First-principles data

Bi$_3$Ga$_4$S$_8$Sb in R$\bar{3}$m, No. 166 by HSE06 => calculated band gap 0.00 eV
Co$_8$Ni$_2$Pt in C2/m, No. 12 by PBEsol => calculated band gap 0.00 eV
Ga-III in I4/mmm, No. 139, (110) surface, 18.0 Å film by PBEsol+D3 => calculated band gap 0.00 eV [expt.: bulk Ga (Cmce): band gap = 0 eV (a metal, no gap)]
IrMn$_2$, (010) thin film, about 7 Å thick by PBEsol+DMFT (remark: not the ground state) => calculated band gap 0.00 eV
CsCl-type LaTl, (110) surface, 13.9 Å film by mBEEF => calculated band gap 0.00 eV
trirutile O$_6$Ta$_2$Zn, (001) surface, 13.7 Å film by HSE06 => calculated band gap 4.17 eV [expt.: bulk O6Ta2Zn (Pbcn): band gap = 4.36 eV]
RhRu$_5$Ta$_6$ in C2/m, No. 12, (110) surface, 8.1 Å film by r2SCAN+SOC => calculated band gap 0.00 eV
CdInPSe in R3m, No. 160, (11$\bar{2}$0) surface, 8.4 Å film by r2SCAN+D4 => calculated band gap 1.72 eV